First-principles data

Nb8PdSi2Sb4 in I-42m, 121Sb Mössbauer spectrum by r²SCAN -> isomer shift against InSb (Sb) 2.35 mm/s, quadrupole coupling (Sb) -2.66 mm/s, field gradient Vzz (Sb) 6.07 ×10²¹ V/m², field gradient's asymmetry (Sb) 0.12
LiBiHfS4 in Imma by HSE -> computed band gap 1.83 eV